DFT results

| Formula | Symmetry | Functional | Remark | ΔH_f [eV per atom] |
|---|---|---|---|---|
| scandium niobium cobalt antimonide (ScNbCo₂Sb₂) | R3m, #160 | DFT (PBEsol) | doubtful: it includes the strain energy of another functional's geometry | -0.68 |